Crystal  Space group  Method  Lowest Γ-point phonon frequency excluding acoustic modes (imaginary reported as negative) [cm-1]
TiSiO4  Cmmm  PET-MAD-S 1.6 (machine-learned potential)  107.2
D03 Fe3Ga  Fm-3m  PET-OMat-S (machine-learned potential)  198.2